Computed values

tetragonal CaZn<sub>2</sub>Al<sub>2</sub> [I4/mmm, No. 139], neutral Ca vacancy (V<sub>Ca</sub>), 25-atom supercell, elemental reference states / LDA (remark: doubtful: it includes the strain energy of another functional's geometry) / formation energy E<sub>f</sub>: 3.48 eV
NbVMo8Si6 [C2], neutral Nb-on-Mo antisite, 32-atom cell, from the pure elements / r2SCAN / formation energy E<sub>f</sub>: -0.49 eV
Co2AgAl4 [R-3m], neutral Ag-on-Co antisite, 28-atom cell, from the pure elements / r2SCAN / formation energy E<sub>f</sub>: 0.96 eV
CaAu2 [Imma], neutral H interstitial, 24-atom cell, Ca-rich / BEEF-vdW (remark: doubtful: it includes the strain energy of another functional's geometry) / formation energy E<sub>f</sub>: 0.68 eV
trigonal Hf<sub>2</sub>ZrTi<sub>2</sub>S<sub>10</sub> [P-3m1, No. 164], neutral S vacancy (V<sub>S</sub>) (site 3 of 5), 45-atom supercell, elemental reference states / LDA (remark: doubtful: it includes the strain energy of another functional's geometry) / formation energy E<sub>f</sub>: 4.02 eV
tetragonal Ag<sub>15</sub>In<sub>4</sub>Bi [P4/mmm, No. 123], neutral Ag vacancy (V<sub>Ag</sub>) (site 3 of 6), 40-atom supercell, elemental reference states / SevenNet-l3i5 (machine-learned potential) / formation energy E<sub>f</sub>: 0.47 eV
orthorhombic CsB<sub>3</sub>H<sub>8</sub> (cesium octahydrotriborate) [Cmcm, No. 63], neutral B vacancy (V<sub>B</sub>) (3-fold site), 72-atom supercell, elemental reference states / r2SCAN (remark: doubtful: it includes the strain energy of another functional's geometry) / formation energy E<sub>f</sub>: 2.71 eV
monoclinic Sc<sub>7</sub>GaN<sub>8</sub> [C2/m, No. 12], neutral Ga-on-Sc antisite defect (Ga<sub>Sc</sub>) (site 3 of 4), 32-atom supercell, elemental reference states / PBEsol / formation energy E<sub>f</sub>: 4.32 eV
tetragonal Ru<sub>2</sub>CuZn<sub>9</sub> [P4/mmm, No. 123], neutral Ru vacancy (V<sub>Ru</sub>), 48-atom supercell, elemental reference states / r2SCAN+SOC (remark: doubtful: it includes the strain energy of another functional's geometry) / formation energy E<sub>f</sub>: 0.71 eV
tetragonal Ca<sub>2</sub>Ir<sub>4</sub>NiP<sub>3</sub> [P-4m2, No. 115], neutral Ca vacancy (V<sub>Ca</sub>), 30-atom supercell, elemental reference states / r2SCAN+rVV10 / formation energy E<sub>f</sub>: 3.82 eV
SnGe2Si4 [R3m], neutral Si vacancy (site 5 of 8), 42-atom cell, from the pure elements / r2SCAN (remark: doubtful: a label or description may not fit the structure that was computed) / formation energy E<sub>f</sub>: 1.49 eV
SrAs [Immm], neutral As interstitial, 32-atom cell, Sr-rich / mBEEF / formation energy E<sub>f</sub>: 2.66 eV
monoclinic YTl<sub>2</sub>BiS<sub>4</sub> [P2/m, No. 10], neutral S-on-Bi antisite defect (S<sub>Bi</sub>), 32-atom supercell, elemental reference states / r2SCAN / formation energy E<sub>f</sub>: 2.86 eV
RbH4VO2F4 [C2/c], neutral F vacancy (site 2 of 2), 24-atom cell, from the pure elements / HSE06 (remark: doubtful: it includes the strain energy of another functional's geometry) / formation energy E<sub>f</sub>: 5.17 eV
triclinic Ag<sub>3</sub>MnP<sub>2</sub>O<sub>8</sub> [P-1, No. 2], neutral Ag vacancy (V<sub>Ag</sub>) (5-fold site), 42-atom supercell, elemental reference states / r2SCAN / formation energy E<sub>f</sub>: 0.57 eV
orthorhombic CsSnF<sub>3</sub> (cesium tin fluoride) [Pnma, No. 62], neutral F vacancy (V<sub>F</sub>) (site 1 of 3), 40-atom supercell, elemental reference states / SevenNet-0 (machine-learned potential) / formation energy E<sub>f</sub>: 4.09 eV